tetragonal ErFe2Si2 in No. 139, biaxially strained by -2% in the (001) plane by MS-B86bl → calculated band gap 0.0 eV
tetragonal LiMgRbSe2 in No. 119 by r2SCAN+D3(BJ) → calculated band gap 3.2 eV
monoclinic Hg2MgSTe2 in No. 8 by mBJ → calculated band gap 0.9 eV
CaZn3SeTe3 in R3m by evGW0@r2SCAN → calculated band gap 2.7 eV
cubic AgAlHfPd in No. 216 by HISS+SOC → calculated band gap 0.0 eV
orthorhombic BaF4Sn in No. 38, in the unit cell of BaGeF4 by r²SCAN → calculated band gap 3.2 eV
monoclinic ClSbSe in No. 12, biaxially strained by +3% in the (100) plane by TASK → calculated band gap 1.5 eV
monoclinic Nb8Ni3Ru in No. 12, biaxially strained by -3% in the (001) plane by optB88-vdW → calculated band gap 0.0 eV